Calculated properties

According to r²SCAN, orthorhombic nickel germanide (Pnma, orthorhombic) (MnP-type, b < a < c, uniaxial tension along [010], all other stress components relaxed) has a Young's modulus (at small strain) of 115 GPa.